Computed values

crystal; space group; theory; result; lab value
magnesium scandium telluride Mg2Sc2Te5; P63/mmc; r2SCAN; "density 4.93 g/cm³; energy above competing phases 49 meV/atom; cohesive energy 3.76 eV/atom"; -
PtSO4; Pccm; r2SCAN; "density 5.99 g/cm³; energy above competing phases 24 meV/atom; cohesive energy 4.29 eV/atom"; -
Br3 Sb1; Pnma; r2SCAN+rVV10; "density 4.52 g/cm³; energy above competing phases 13 meV/atom; cohesive energy 2.47 eV/atom"; Br3 Sb1 (phase not stated): density = 4.35 g/cm³ (298 K), cohesive energy = 2.25 eV per atom (heats of formation)
strontium calcium oxide Sr2CaO3; P-3m1; r2SCAN+rVV10; "density 4.60 g/cm³; energy above competing phases 24 meV/atom; cohesive energy 5.54 eV/atom"; -
Li2 Mo4 Na1 Sc6 W9; P4/mmm; r2SCAN; "density 9.11 g/cm³; energy above competing phases 47 meV/atom; cohesive energy 5.53 eV/atom; states at Fermi level 0.46 per eV per atom"; -
As1 Cu1 Te1; P213; r2SCAN; "density 7.11 g/cm³; energy above competing phases 136 meV/atom; cohesive energy 2.94 eV/atom; states at Fermi level 0.54 per eV per atom"; -
thallium calcium rhenium oxide TlCaReO5; Cmcm; r2SCAN; "density 6.56 g/cm³; energy above competing phases -14 meV/atom; cohesive energy 5.33 eV/atom"; -
As3 B5 S3; Cc; r2SCAN+rVV10; "density 4.08 g/cm³; energy above competing phases 67 meV/atom; cohesive energy 4.78 eV/atom"; -